Computed values

Within r2SCAN+rVV10, lanthanum- and chlorine-doped ZrO2 in the nonpolar Pbcn o-phase (6.25% of cation sites and 3.12% of anion sites, respectively) (no applied stress, one SQS realization with cell contents Zr30La2O62Cl2) is found to have an average Bader charge of La of 2.17 e, an average Bader charge of Zr of 2.68 e, an average Bader charge of O of -1.34 e and an average Bader charge of Cl of -0.72 e.